First-principles data

1. single-layer CuInP₂S₆ with the CuInP₂S₆ structure, coherent single-domain switching under +4% biaxial strain, lattice vectors fixed: r2SCAN (remark: not checked against measurements) switching barrier 274.17 meV per 10-atom cell